PBEsol predicts that the band of the O-H stretch of weakly hydrogen-bonded OH bonded to Si (the higher in wavenumber of 2 such; 2 modes per cell) at the reacting site before the step O-SiMe3* + SiCl4 → O-SiCl3* + SiMe3Cl (earlier: SiMe3(NMe2) binds at O-H and loses NMe2 as HNMe2) on Q³ α-cristobalite SiO₂(101) surface (4.9 SiOH nm⁻²) (cell area 1.6 nm²) has a mean bond length ⟨r⟩ of the stretching bonds of 0.980 Å.